First-principles data

| compound | space group | method | result |
|---|---|---|---|
| SnRhMg₃ | Cmcm, #63 | r2SCAN, with independent particles | extinction coefficient κ of the film at a wavelength of 193 nm 1.90; index of refraction of the film at 193 nm 0.89; thickness giving an optical density (OD) of 3 at a wavelength of 193 nm 60 nm |
| Fe₂Nb₄N | Fd3̄m, #227 | r2SCAN, with independent particles | extinction coefficient κ of the film at a wavelength of 193 nm 2.39; index of refraction of the film at 193 nm 1.39; thickness giving an optical density (OD) of 3 at a wavelength of 193 nm 46 nm |
| Zn₄Hf | Imma, #74 | r2SCAN, with independent particles | extinction coefficient κ of the film at a wavelength of 193 nm 2.50; index of refraction of the film at 193 nm 1.02 |
| Hf3ZrO8 | P2 | r2SCAN with the gap of HSE06, with independent particles | extinction coefficient κ of the film at a wavelength of 193 nm 0.03; index of refraction of the film at 193 nm 2.76 |
| In₁₆Ni₃Ca₄ | Pmm2, #25 | r2SCAN, with independent particles | extinction coefficient κ of the film at a wavelength of 193 nm 1.96; index of refraction of the film at 193 nm 0.62; thickness giving an optical density (OD) of 3 at a wavelength of 193 nm 60 nm |
| FeLaSi | P4/nmm, #129 | r2SCAN+rVV10, with independent particles | extinction coefficient κ of the film at a wavelength of 193 nm 1.89; index of refraction of the film at 193 nm 1.47; thickness giving an optical density (OD) of 3 at a wavelength of 193 nm 58 nm |
| VO2(M1) | P21/c | r2SCAN+U with the gap of HSE06, with independent particles | extinction coefficient κ of the film at a wavelength of 193 nm 1.50; index of refraction of the film at 193 nm 1.91 |
| SnAlV₆ | Pm3̄, #200 | r2SCAN, with independent particles | extinction coefficient κ of the film at a wavelength of 193 nm 1.81; index of refraction of the film at 193 nm 1.61 |